| compound | functional | remark | migration energy of the substitutional silicon–molybdenum vacancy complex along [33$\bar{1}$] [eV] | barrier to silicon migration by an interstitial or interstitialcy mechanism along [33$\bar{1}$] [eV] |
|---|---|---|---|---|
| Si diffusion along the Σ19 (116)[1-10] symmetric tilt grain boundary in bcc Mo | r2SCAN meta-GGA | this method missed its lab check; may depend on the cell's width | 3.24 | 3.54 |